First-principles data

Formula  System  Method  Remark  Transition level above valence band of bixbyite In2O3 (+3/+2) [eV]
near-interfacial Al-on-In defect (H added) in Al2O3 (amorphous) on In2O3(001) (bixbyite)  in the bixbyite In2O3 region, d = 6.6 Å from interface 1  TASK  one site in one model; a metastable level in HSE06; its depth differs with its charge; the same calculation in HSE06 missed its lab check  0.20